{"compound": "K2LiInAs2", "space_group": "Cmce", "system": "(110) surface, 14.8 Å film", "method": "DFT-HSE06", "γ_surf [J m-2]": 0.48}
{"compound": "K2SrZn2S4", "space_group": "C2/m", "system": "(010) surface, 4.0 Å film", "method": "r²SCAN+D3(BJ)-ATM", "γ_surf [J m-2]": 0.48}
{"compound": "Ta3Au2", "space_group": "I4/mmm", "system": "(001) surface, 22.8 Å film", "method": "PET-MAD-S 1.6 (machine-learned potential)", "γ_surf [J m-2]": 1.55}
{"compound": "V5GaAl2 (100)", "space_group": "I4/mmm, #139", "system": "7.3 Å thick layer", "method": "BEEF-vdW", "remark": "doubtful: it includes the strain energy of another functional's geometry", "γ_surf [J m-2]": 2.04}
{"compound": "HfTi3As2P2 (11-20)", "space_group": "P3m1, #156", "system": "8.9 Å thick layer", "method": "optB88-vdW", "remark": "doubtful: it includes the strain energy of another functional's geometry", "γ_surf [J m-2]": 1.85}
{"compound": "Fe3CoNi", "space_group": "P4mm", "system": "(110) surface, 3.5 Å film", "method": "DFT-PBEsol", "γ_surf [J m-2]": 2.73}
{"compound": "Ca3Zn2Ge4", "space_group": "C2/m", "system": "(010) surface, 8.4 Å film", "method": "HISS", "remark": "doubtful: it includes the strain energy of another functional's geometry", "γ_surf [J m-2]": 0.84}
{"compound": "IrAl3", "space_group": "Cmcm", "system": "(010) surface, 9.5 Å film", "method": "r²SCAN+rVV10", "remark": "doubtful: it includes the strain energy of another functional's geometry", "γ_surf [J m-2]": 1.74}
{"compound": "Rh3Sn (111)", "space_group": "Pm-3m, #221", "system": "9.0 Å thick layer", "method": "DFT-HSE06", "remark": "doubtful: it includes the strain energy of another functional's geometry", "γ_surf [J m-2]": 1.43}
{"compound": "FeCr2Se4 (110)", "space_group": "C2/m, #12", "system": "17.0 Å thick layer", "method": "DFT-PBEsol", "γ_surf [J m-2]": 0.84}
{"compound": "YAuSi", "space_group": "P-62m", "system": "(10-10) surface, 18.0 Å film", "method": "DFT-r2SCAN", "γ_surf [J m-2]": 1.59}
{"compound": "FrGaS2 (001)", "space_group": "C2/c, #15", "system": "8.2 Å thick layer", "method": "DFT-r2SCAN", "γ_surf [J m-2]": 0.43}